Computed values

formula  symmetry  functional  result
ZrRhLiO<sub>4</sub>  Imma  r²SCAN  effective mass of holes in the a direction 1.4 m₀; c-axis hole effective mass 1.7 m₀; b-axis hole effective mass 3.6 m₀
lead antimonate  Fd-3m  r²SCAN  density ρ 8.32 g/cm3
CdSr<sub>2</sub>O<sub>2</sub>Cl<sub>2</sub>  C2/m  r²SCAN  V/N 21.7 Å³/atom
Ba2MgF6  I4/mmm  r²SCAN  CBM effective mass 0.68 m₀